compound & space group & case & theory & D(E) averaged from about 0.4 eV below to about 0.4 eV above EF [states/eV per atom] \\
\hline
Hf2TiCN2 & Imm2 & neutral B interstitial, 30-atom cell & GGA-PBEsol & 0.311 \\
face-centered cubic ruthenium & - & substitutional Au, 1 of 27 replaced & r2SCAN meta-GGA & 0.982 \\
NbWS2Se2 & P-6m2, no. 187 & - & DFT-LDA & 0.421 \\
Au2Tl3Ga & Fmm2, no. 42 & - & PBE+D3(BJ) & 0.416 \\